DFT-r2SCAN run on PbCoSi [F4̄3m] finished: magnetization M = 0.0 μB/atom
DFT-r2SCAN run on NbCuSi2 [P4/nmm] finished: magnetization M = 0.0 μB/atom
DFT-r2SCAN run on ordered In₀.₅Ga₀.₅N [Pmc2₁] finished: magnetization M = 0.0 μB/atom
DFT-r2SCAN run on Fe₁₁WTb [Imm2] (remark: 4f moments left out) finished: magnetization M = 2.0 μB/atom
DFT-r2SCAN run on Hf3MnPt12 [P4/mmm] (remark: the magnetic order is undecided) finished: magnetization M = 0.3 μB/atom
DFT-r2SCAN run on AlCo₃Sc₃ [Cmcm] finished: magnetization M = 0.0 μB/atom
r²SCAN+rVV10 run on CsSrI3 [Cmcm] finished: magnetization M = 0.0 μB/atom
DFT-r2SCAN run on Ir₂LaO₆ [P3̄1m] finished: magnetization M = 0.0 μB/atom
r²SCAN+rVV10 run on PrY3S6 [P21/m] (remark: 4f moments left out) finished: magnetization M = 0.0 μB/atom
DFT-HSE06 run on ordered Mg₀.₂₅Zn₀.₇₅S [P4̄3m] finished: magnetization M = 0.0 μB/atom
r²SCAN+rVV10 run on HgBiSb [Cm] finished: magnetization M = 0.0 μB/atom
r²SCAN+rVV10 run on GaYS₃ [Ama2] finished: magnetization M = 0.0 μB/atom